DFT results

r2SCAN meta-GGA gives a neutral Si vacancy (next to 2 Mo, 5 Si and 3 W) in W2MoSi6 (C2/m) (27-atom cell, from the pure elements) a formation energy of 2.9 eV.
DFT (PBEsol) gives a neutral rhodium monovacancy (V_Rh) in anti-NiAs-type BRh (B-rich limit, 32-atom supercell) a formation energy of 2.3 eV.
r2SCAN meta-GGA gives a neutral Mn-on-Sr antisite in Sr2MnO4 (I4/mmm) (28-atom cell, from the pure elements) a formation energy of 3.9 eV.
DFT (PBE) predicts that a neutral silicon monovacancy (V_Si) (site 10 of 11) in trigonal GeSi11 (P3m1, trigonal) (Si-rich limit, 36-atom supercell) has a formation energy of 3.5 eV.
DFT (PBE) gives neutral antisite nickel on the ruthenium sublattice (Ni_Ru) in tetragonal AgAl2NiRu (I4mm, tetragonal) (25-atom supercell, elemental reference states) a formation energy of -0.4 eV.
MACE-MPA-0 (machine-learned potential) predicts that a neutral oxygen monovacancy (V_O) (site 3 of 3) in triclinic In4O3Te3 (P1, triclinic) (30-atom supercell, elemental reference states) has a formation energy of 3.0 eV.
vdW-DF-cx gives a neutral copper monovacancy (V_Cu) in hexagonal CuNa2S4Ti (P-6m2, hexagonal) (32-atom supercell, elemental reference states) (remark: doubtful: it includes the strain energy of another functional's geometry) a formation energy of 0.6 eV.
r2SCAN+rVV10 predicts that a neutral carbon monovacancy (V_C) (site 4 of 4) in rhombohedral C4Si (R-3m, rhombohedral) (C-rich limit, 70-atom supercell) has a formation energy of 4.1 eV.
PET-OMAD-S (machine-learned potential) predicts that a neutral gold monovacancy (V_Au) (site 1 of 2) in orthorhombic Ag3Au3Sn2 (Amm2, orthorhombic) (32-atom supercell, elemental reference states) has a formation energy of 0.3 eV.
DFT (PBEsol) gives the neutral fluorine interstitial (F_i) in tetragonal BeO4S (I-4, tetragonal) (30-atom supercell, elemental reference states) a formation energy of 1.0 eV.
DFT (PBEsol) predicts that a neutral copper monovacancy (V_Cu) in triclinic Al3Cu2 (P-1, triclinic) (Cu-rich limit, 35-atom supercell) has a formation energy of 0.9 eV.
DFT (PBEsol) predicts that a neutral In vacancy (next to 1 P and 3 Sb) in In2PSb (P3m1) (36-atom cell, from the pure elements) has a formation energy of 1.6 eV.
r2SCAN+D3(BJ) gives a neutral nitrogen monovacancy (V_N) (site 2 of 2) in β-N4Si3 (Si-rich limit, 28-atom supercell) (remark: doubtful: it includes the strain energy of another functional's geometry) a formation energy of 4.1 eV.
r2SCAN meta-GGA gives a neutral In vacancy in Y3ScIn2N6 (Pmmm) (24-atom cell, from the pure elements) a formation energy of 4.2 eV.
DFT (PBE) gives neutral antisite indium on the selenium sublattice (In_Se) in a sheet of ordered InSe0.5S0.5 (36-atom supercell, elemental reference states) (remark: doubtful) a formation energy of 2.5 eV.
revTPSS predicts that a neutral native sulfur interstitial (S_i) in trigonal ordered Cd0.5Hg0.5S (P3m1, trigonal) (36-atom supercell, elemental reference states) (remark: doubtful: it includes the strain energy of another functional's geometry) has a formation energy of 1.4 eV.